| Compound | Space group | System | Functional | Theoretical band-gap energy [eV] |
|---|---|---|---|---|
| ordered Ga₀.₄Al₀.₆As | Cm | pressurized to 1 GPa | HISS+SOC | 2.20 |